First-principles data

At the DD-PBE0 on HSE06 geometries level, Co on Si's site in 4H-SiC (space group P63mc) (4H polytype, charge -1, spin 2, on the hexagonal site of Si, about Cs symmetry, nucleus: C with 3 Si at 1.84 to 1.85 Å and 1 Co at 2.00 Å, 2.0 Å from the atom with the most spin) (remark: the ground state is unsure) shows an isotropic ¹³C hyperfine coupling constant of 9.12 MHz, a ¹³C anisotropic hyperfine parameter b (A∥ = a + 2b) of 3.67 MHz and a net spin within the atom's Voronoi cell of 0.173 electrons.

At the DD-PBE0 on HSE06 geometries level, a vacancy–hydrogen defect pair (V_C–H_i) in diamond (carbon) (charge -1, spin 1, about C3v symmetry, nucleus: C with 4 C at 1.53 to 1.54 Å, 2.43 Å from the atom with the most spin, mean of 3 alike) shows an isotropic ¹³C hyperfine coupling constant of 13.0 MHz, a ¹³C anisotropic hyperfine parameter b (A∥ = a + 2b) of 1.83 MHz and a net spin within the atom's Voronoi cell of 0.027 electrons.